1. chlorine incorporated in place of oxygen in an amorphous Ga-Zn-O network (Ga-to-Zn ratio of 1 to 2): HSE06 (relaxed in HSE06) (remark: a learned potential made the glass; not checked against measurements; some of its traps are shallow in r2SCAN, and may ionise in a larger cell) standard deviation over sites of the Fermi level at which charge states +1 and -1 have equal formation energy 0.25 eV
2. O vacancy filled by one H in amorphous In-Al-Zn oxide, In:Al:Zn atomic ratio 3:1:2: r2SCAN (remark: a learned potential made the glass; not checked against measurements; the RPA puts such levels lower in energy; some of its traps are shallow in r2SCAN, and may ionise in a larger cell; at some sites another trap is over 1 eV lower) standard deviation over sites of the Fermi level at which charge states +1 and -1 have equal formation energy 0.16 eV, σ[ε(+1/-1)] over sites, any downhill hops included for each charge state 0.20 eV
3. O vacancy in amorphous In2O3 (in cells of 150 atoms): HSE06 (remark: a learned potential made the glass; not checked against measurements; the RPA puts such levels lower in energy; only 11 of 24 sites gave a value; leaves out sites that trap nothing; some of its traps are shallow in r2SCAN, and may ionise in a larger cell) SD over sites of the +2/0 charge transition level, without a site change between charge states 0.31 eV
4. H_i defect in amorphous In-Ga-Zn oxide, cation ratio In:Ga:Zn = 10:1:1: HISS (remark: a learned potential made the glass; not checked against measurements) site-to-site standard deviation of the charge transition level ε(+1/-1) with the -1 state restricted to the hydride 0.28 eV